{"formula": "oxygen-assisted abstraction NH3* + O* → NH2* + OH* on Ru(0001) precovered with 11.8 O per nm²", "case": "in-plane cell area 1.02 nm²", "xc": "r²SCAN+rVV10//rev-vdW-DF2", "remark": "the same calculation in rev-vdW-DF2 missed its lab check on clean surfaces' barriers", "transition-state energy relative to the separately adsorbed reactants [eV]": 1.85, "reverse barrier referenced to the products adsorbed separately [eV]": 0.92, "transition-state energy relative to that on the clean surface, both referenced to the gas phase [eV]": 1.33}
{"formula": "H transfer from adsorbed HCOOH to adsorbed acac, giving Hacac* + HCOO*, on Co(0001)", "case": "Hacac: acetylacetone (enol), acac: acetylacetonate", "xc": "optB88-vdW//rev-vdW-DF2", "remark": "the same calculation in rev-vdW-DF2 missed its lab check", "transition-state energy relative to the separately adsorbed reactants [eV]": 0.52}